First-principles data

* tetragonal AuRu3Y4 [P4/mmm]: r2SCAN meta-GGA density of states at the Fermi energy 0.42 per eV per atom